Calculated properties

compound & space group & theory & unit-cell parameter a [Å] & unit cell dimension b [Å] & c-axis length [Å] & D_calc [g/cm^3] & mean NN distance [Å] \\
\hline
orthorhombic PdMn3B2 & Fmm2 & r²SCAN & 4.568 & 7.521 & 7.570 & 7.480 & 2.257 \\